{"compound": "triclinic Ca2(Se2O5)(SeO3)", "space_group": "P-1", "method": "an optimally tuned hybrid (PBE-based)", "tuned short-range exact-exchange mixing parameter [%]": 27.2, "spatial spread of the Wannier orbital on which the hybrid functional is tuned [Å²]": 1.72}